Computed values

We ran DFT (r2SCAN) on VWNi4 (Pmmm) and found that its energy of formation is -0.12 eV/atom.
We ran r2SCAN+U on Ba3AgCoFeO8 (P3m1) and found that its energy of formation is -1.91 eV/atom.
We ran r2SCAN+U on CrSb3O6 (R3c) and found that its energy of formation is -1.54 eV/atom.
We ran rev-vdW-DF2 on bromine chloride (BrCl) (Cmcm) and found that its energy of formation is -0.14 eV/atom.